{"compound": "Ti3IrAl2C", "space_group": "Fd-3m, no. 227", "method": "r2SCAN meta-GGA", "abs. cross section per particle volume (small sphere in water, 400–700 nm) [μm²/μm³]": 15, "abs. cross section per particle volume (small sphere in water, 700–1350 nm) [μm²/μm³]": 6.3}
{"compound": "Rb3Cu2PdCl9", "space_group": "P-3m1, no. 164", "method": "r2SCAN+U", "closest Cu–Cl contact distance [angstrom]": 2.40, "closest Pd–Cl contact distance [angstrom]": 2.43, "closest Rb–Cl contact distance [angstrom]": 3.41}
{"compound": "NaCuCdSe2", "space_group": "P2/c", "method": "r2SCAN meta-GGA", "n-type DOS effective mass [m_e]": 0.34, "CB effective density of states at 300 K [per cm³]": 5.1e+18, "energy separation to the next conduction band [eV]": 0.16, "hole effective mass [m_e]": 0.88, "valence band DOS mass [m_e]": 1.2, "valence-band effective DOS at 300 K [per cm³]": 3.4e+19}
{"compound": "LaCu2GeP", "space_group": "P4/nmm, no. 129", "method": "r2SCAN meta-GGA", "formation enthalpy [eV/atom]": -0.75}
{"compound": "PdAg3Au2", "space_group": "P6/mmm, no. 191", "method": "r2SCAN meta-GGA", "closest Pd–Ag contact distance [angstrom]": 2.66, "distance between nearest gold atoms [angstrom]": 2.77}
{"compound": "wurtzite-derived BeSiN2", "method": "r2SCAN shifted to the HSE06 gap", "refractive index in the long-wavelength limit": 2.02, "electronic dielectric constant": 4.09, "refractive index n (λ = 589 nm)": 2.05, "zero-frequency electronic birefringence Δn(0)": 0.033, "birefringence Δn at 589 nm": 0.036, "V-number": 59}
{"compound": "Ca2Ag3InSn4", "space_group": "P-4m2", "method": "r2SCAN meta-GGA", "R(450 nm) [%]": 56, "R(550 nm) [%]": 54, "R(633 nm) [%]": 50, "R(650 nm) [%]": 50}
{"compound": "VRh3Ga2", "space_group": "P4/mmm, no. 123", "method": "r2SCAN meta-GGA", "magnetic moment per atom [Bohr magnetons per atom]": 0.00}
{"compound": "Y12Fe3In2", "space_group": "I4/mmm, no. 139", "method": "r2SCAN meta-GGA", "electronic DOS at the Fermi energy [per eV per atom]": 0.44}
{"compound": "Fe2Pd8As", "space_group": "C2/m, no. 12", "method": "r2SCAN meta-GGA", "cell volume per atom [Å3/atom]": 14.7}
{"compound": "Ca2Pd17", "space_group": "R-3m, no. 166", "method": "r2SCAN meta-GGA", "ωp [eV]": 2.78, "rms band velocity at the Fermi level [×10⁵ m/s]": 2.09, "bulk resistivity × electron mean free path [×10⁻¹⁶ Ω m²]": 15.2, "lowest Drude plasma frequency [eV]": 2.67, "maximum Drude plasma frequency [eV]": 2.84, "resistivity–mean free path product along the best axis [×10⁻¹⁶ Ω m²]": 15.1}
{"compound": "cubic SrSnO3", "method": "r2SCAN meta-GGA", "electric field gradient Vzz at Sr [×10²¹ V/m²]": 0.00, "electric field gradient Vzz at Sn [×10²¹ V/m²]": 0.00, "electric field gradient Vzz at O [×10²¹ V/m²]": 8.82, "ηQ(O)": 0.00, "modulus of the oxygen nuclear quadrupole coupling e²Qq/h [MHz]": 5.46, "highest O NQR frequency [MHz]": 1.64}
{"compound": "AgCdInF6", "space_group": "P4_2nm, no. 102", "method": "r2SCAN meta-GGA", "E(VB) − E(VB−1) [eV]": 0.00}
{"compound": "Fe3Te4", "space_group": "R-3, no. 148", "method": "r2SCAN meta-GGA", "remark": "metallic, and in good metals electrons carry most of the heat", "Pugh ratio (K/G)": 3.92, "vl [km s⁻¹]": 2.61, "transverse elastic wave velocity vt [km s⁻¹]": 1.14, "mean sound velocity vm [km s⁻¹]": 1.29, "Debye temperature (ΘD) [K]": 134, "lower limit of lattice thermal conductivity [W/(m K)]": 0.33}
{"compound": "Zn4MnOS4", "space_group": "Cm, no. 8", "method": "r2SCAN meta-GGA", "conduction-band effective mass 15° off the bc-plane normal [m_e]": 0.26, "electron effective mass perpendicular to that direction [m_e]": 0.29}
{"compound": "Sr2ScWO6", "space_group": "P-1, no. 2", "method": "r2SCAN+U", "magnetic moment per atom [Bohr magnetons per atom]": 0.00}